DFT results

diffusion of the pair of substitutional Mg and a vacancy on Al sites along the Σ5 (310)[001] symmetric tilt grain boundary in θ-CuAl2 by RPBE (remark: not checked against measurements) => energy barrier to migration along [001] 1.21 eV, energy barrier to migration along [1-30] 1.80 eV, migration barrier along the easiest direction, referenced to bulk 0.26 eV, migration barrier in the easiest direction minus the bulk's, plus the segregation energy -0.42 eV
wurtzite-phase ZnO(10-10) carrying 3.0 terminal OH/nm², 3.0 bridging OH/nm² and 3.0 H2O/nm², reaction O-H* + SiH(NMe2)3 → O-SiH(NMe2)2* + HNMe2 (first ligand exchange), A = 1.34 nm² per surface cell by r²SCAN+rVV10 => change in activation energy on including ZPE, with the adsorbed state as the initial state -0.10 eV, zero-point vibrational contribution to the energy of the activated complex, relative to the separated reactants -0.09 eV, ΔZPE_ads before reaction 0.01 eV, change in zero-point energy from the separated reactants to the separated products 0.05 eV
HF-adsorbed rutile SnO2(110) (surface density 1.6 HF nm⁻², no preadsorbed species), surface area of 1.29 nm² per cell by r²SCAN+rVV10 (remark: sensitive to the slab's thickness) => VBM of the upper half of the slab vs. vacuum -7.99 eV, LUMO level of the upper half of the slab relative to vacuum -6.41 eV
wurtzite GaN (No. 186), substitutional manganese impurity at the gallium site next to a vacant nitrogen site, charge -1, spin 2, about C1 symmetry, nucleus: N with 4 Ga at 1.92 to 1.96 Å, 3.64 Å from the atom with the most spin by r²SCAN on HSE06 geometries (remark: may be spin-contaminated) => CQ(¹⁴N) -0.20 MHz, net unpaired spin inside the atomic Voronoi polyhedron -0.021 electrons
amorphous In-Ga oxide (In:Ga = 1:1), Ga atom (bonded to 4 O; to 5 O without the defect; 2.95 Å from the defect) at an O vacancy holding one H (charge -1; as H on metal; the missing O was bonded to 1 In and 2 Ga; nearest metals Ga at 1.7 Å, In at 2.0 Å, Ga at 3.0 Å, Ga at 3.5 Å and Ga at 3.5 Å) by r²SCAN (remark: not checked against measurements; a learned potential made the glass; it may ionize in a larger cell; metals trap two of the electrons, and in HSE06 such forms are almost never as stable as charge +1; includes a lasting rearrangement of the glass; without the cell's charged background, about 0.2 eV higher per unit of positive charge; with the core hole its sign may differ) => Ga 1s binding energy shift in the initial-state approximation, relative to the Ga mean in the pristine film -0.11 eV, ΔEB(Ga 1s, initial state) with respect to the same site in the defect-free cell -0.10 eV
a-SiO2 with a low mass density, reaction Si-O + HCl → Si-Cl + H-O of one molecule with one Si-O bond, at a typical Si–O–Si linkage of 129°, breaking bond 1.62 Å, target Si bonded to 4 O, leaving O to 2 Si by r²SCAN on r²SCAN+rVV10 geometries (remark: barely checked against measurements; the glass is a bond-switching model; probably about 0.2 eV too low, to judge by coupled cluster on molecules) => ETS (vs. free gas + empty glass) 1.80 eV, energy barrier relative to the most stable pre-reaction complex at the bond 1.88 eV
3C-SiC, carbon-on-silicon antisite defect next to a vacant silicon site, 3C polytype, charge -1, spin 3/2, about Cs symmetry, nucleus: C with 1 C at 1.57 Å and 2 Si at 1.89 Å, with the most spin by HSE => A(¹³C) principal value (smallest in magnitude) 22.1 MHz, middle principal component of the carbon-13 HFC tensor (ordered by magnitude) 23.2 MHz, ¹³C hyperfine tensor eigenvalue with the largest absolute value 87.5 MHz, core contribution to A_iso(¹³C) -25.3 MHz
AlH(CH3)2 on Al-terminated Ni2Al3(10-11) by rev-vdW-DF2 => change in zero-point energy upon adsorption 0.04 eV, Bader charge on the adsorbate (net) -0.32 e, work function change upon adsorption at one adsorbate per 1.21 nm² 0.39 eV, highest harmonic vibrational frequency of the adsorbate 2988 cm⁻¹
amorphous gallium zinc oxide with an atomic Ga:Zn ratio of 2:1, 48 Ga atoms, pristine, quenched model 5 by HSE06 on r²SCAN geometries (remark: such values missed their lab check; a learned potential made the glass) => mean absolute C_Q(⁷¹Ga) (all sites) 16.7 MHz, mean absolute ⁷¹Ga C_Q of the 33 GaO4 sites 16.4 MHz, mean absolute ⁷¹Ga C_Q of the 15 GaO5 sites 17.3 MHz
amorphous In-Ga oxide (In:Ga = 2:1), In atom (bonded to 6 O; 3.51 Å from the defect) at an O vacancy holding one H (charge +1; as H on metal; the missing O was bonded to 4 In; nearest metals In at 2.0 Å, In at 2.2 Å, In at 2.3 Å, In at 2.6 Å and In at 3.6 Å) by r²SCAN (remark: not checked against measurements; a learned potential made the glass; without the cell's charged background, about 0.2 eV higher per unit of positive charge; with the core hole its sign may differ) => In 1s binding energy shift in the initial-state approximation, relative to the In mean in the pristine film -0.32 eV, ΔEB(In 1s, initial state) with respect to the same site in the defect-free cell -0.05 eV
adsorbate-free W(110), band of the in-plane vibration of H bonded to three W (the lower in wavenumber of 2 such; one mode per cell) at the reacting site after the step EtSH → SEt* + H* (EtSH dissociates at a bond to H), in-plane cell area of 1.1 nm² by GGA-PBEsol (remark: not checked against measurements; the product may have lower forms) => per-cell infrared absorption intensity for light polarized normal to the surface 0.1 km/mol
Hf1 O4 Si1 (No. 141), substitutional phosphorus impurity at the silicon site next to a substitutional yttrium impurity at the hafnium site, minimum-energy configuration at every charge state by HSE (remark: not checked against measurements) => algebraically smallest eigenvalue of Pij, the elastic dipole tensor, in the -2 charge state with EF at the valence-band edge (positive if the crystal expands) 17.4 eV, P2 (principal elastic dipole components ordered P1 ≤ P2 ≤ P3, positive = expansive), q = -2, EF = E_VBM 19.5 eV, highest principal component of the elastic dipole tensor, P_max (charge state -2, Fermi level at the valence band maximum, positive for expansion of the host) 28.6 eV
LaCl3(10-10), reaction La* + Cl* + Hacnac(g) → La(acnac)* + HCl(g) (acnac = 4-iminopent-2-en-2-olate) at a top La atom (originally bonded to 8 Cl), 1.96 nm² cell by HSE06-D3(BJ)//r²SCAN+rVV10 (remark: not checked against measurements) => ΔE of ligand uptake 0.03 eV
one N atom on free-standing monolayer h-BN with a four-atom hole (one N and its three neighbours) whose 6 rim atoms are replaced by O, where it lands by r²SCAN+rVV10 => total spin moment Ms 3 μ_B
adsorbed In monomer on ML 1T-SnS2 by transition-state theory on rev-vdW-DF2 with r²SCAN+rVV10's prefactor (remark: the same calculation in r2SCAN+rVV10 missed its lab check on barriers) => Γ_hop per path in the easiest direction at 25 °C 1.1e+10 s⁻¹, Γ_hop per path in the easiest direction at 100 °C 2.9e+10 s⁻¹
corundum-type Ga2O3, substitutional boron impurity at the gallium site, charge state +4, B relaxed off-center by r²SCAN + T-matrix (remark: not checked against measurements; the defect's scattering is probably a little low; a charged defect's resonance can depend on the cell's size; rough, as an atom is too loosely held to be harmonic) => ν_res, lowest resonant scattering frequency of phonons, sharp or broad, from phase shifts 1.4 THz
ferroelectric Pca2_1 ZrO2(111) film sandwiched between Ru(0001) electrodes under short-circuit conditions, 6 cation planes thick, hcp Ru strained to fit the film, abrupt single-domain model, polarization counted from cubic fluorite, with 1/2 O removed and 1/2 N added for each outermost cation at its top interface, polarized away from the top interface by PBEsol on r²SCAN+rVV10 geometries (remark: not checked against measurements; includes any change in the interface's reconstruction) => energy change from the stoichiometric interface (relative to O2 and N2 at 0 K, uncorrected) 2.05 eV per O replaced
ferroelectric orthorhombic HfO2, substitutional carbon impurity at the oxygen site next to a substitutional nitrogen impurity at the oxygen site, charge 0, spin 1/2, on the O site with 4 Hf at a mean 2.18 Å and the O site with 4 Hf at a mean 2.18 Å, about C1 symmetry, nucleus: Hf with 6 O at 2.02 to 2.22 Å and 1 N at 2.41 Å, 3.62 Å from the atom with the most spin by HSE (remark: the electron may be partly the host's own; the isotropic part lacks core polarization) => A_iso(¹⁷⁷Hf) 34.2 MHz, ¹⁷⁷Hf anisotropic hyperfine parameter b (A∥ = a + 2b) 2.04 MHz
cubic diamond (C), substitutional nitrogen atom next to a substitutional sulfur atom, charge 0, spin 1/2, about Cs symmetry, nucleus: C with 4 C at 1.53 to 1.57 Å, 2.89 Å from the atom with the most spin, mean of 2 alike by DD-PBE0 on HSE06 geometries (remark: this charge is never the stable one) => isotropic HFCC for ¹³C 27.3 MHz, ¹³C anisotropic hyperfine parameter b (A∥ = a + 2b) 0.35 MHz, net unpaired spin inside the atomic Voronoi polyhedron 0.009 electrons
amorphous carbon-doped silicon oxide (SiCOH) with a methyl/Si molar ratio of one third (represented by Si30C10O55H30), reaction Si-CH3 + CH3OH → Si-OCH3 + CH4 of one molecule with one Si-CH3 bond, a single 1.83 Å bond, picked for its low product energy, between the attacked Si (bound to 3 O, 1 C) and the leaving C (bound to 3 H, 1 Si, angles to the bond 110°, 111°, 112°) by PBE0-D3(BJ) on r²SCAN+rVV10 geometries (remark: the glass is a bond-switching model) => computed band gap at Γ of the host cell before the molecule is added 8.00 eV, computed Eg(Γ) of the cell in the reactant complex 6.99 eV, computed Eg(Γ) at the transition state 6.88 eV, computed cell bandgap at the Γ point after the reaction 7.60 eV
amorphous indium gallium zinc oxide with an atomic ratio of In:Ga:Zn = 3:2:1, O atom (bonded to 2 In and 1 Ga; 2.97 Å from the defect) at an O vacancy (charge 0; the missing O was bonded to 4 In; nearest metals In at 1.7 Å, In at 2.1 Å, In at 2.1 Å, In at 2.3 Å and Ga at 3.3 Å) by HSE06 on r²SCAN geometries (remark: such values missed their lab check; a learned potential made the glass) => ¹⁷O QCC (C_Q) 5.46 MHz
Si1 Ti1 (No. 62), copper diffusing by the vacancy mechanism, replacing silicon, paired with a silicon vacancy, with b < c < a by optB86b-vdW on r²SCAN geometries (remark: not checked against measurements; an upper bound; activation energies built on it missed their lab check) => activation energy for migration in the [010] direction 2.77 eV, upper bound on the migration barrier for three-dimensional diffusion 2.81 eV
initially clean Rh(111) after adsorption of 5.4 S atoms per nm², reaction S(g) → S(surface), surface area of 0.75 nm² per cell by rev-vdW-DF2//r²SCAN+rVV10 (remark: r2SCAN+rVV10 missed its lab check; r2SCAN+rVV10's magnetism here may be an artefact) => mean ΔE_rxn from zero up to this coverage -5.51 eV
reaction Mo(N(CH3)2)4(g) + NH3(g) → MoN(s) + 4 CH3NCH2(g) + 7/2 H2(g) by RPBE//rev-vdW-DF2 (remark: this method missed its lab check, putting depositions too far uphill) => reaction energy without zero-point or thermal corrections 2.70 eV, reaction free energy ΔG(T = 200 °C, pi = 1 bar for each gas) -1.90 eV, reaction free energy ΔG(T = 300 °C, pi = 1 bar for each gas) -2.66 eV, reaction free energy ΔG(T = 400 °C, pi = 1 bar for each gas) -3.42 eV